Task: estimate the HSE06 result for the point defect C_i in zinc monoxide (net charge: +1, unpaired electrons: 1) (remark: from a small supercell, whose images affect the defect strongly; rough, as an atom is too loosely held to be harmonic).
Answer: C self-force constant along the softest principal axis 4.2 eV/Å², C self-force constant in the principal direction of intermediate stiffness 10.0 eV/Å² and C self-force constant along the stiffest principal axis 83.9 eV/Å²